First-principles data

At the HSE06, of the electrons alone, at long wavelengths level, InTa(CN2)F4 (space group I-4m2) shows a birefringence of 0.604 and a refractive index of 1.665.
At the r2SCANh, of the electrons alone, at long wavelengths level, Zn4Te3S (space group Pmn21) shows a birefringence of 0.029 and a refractive index of 2.609.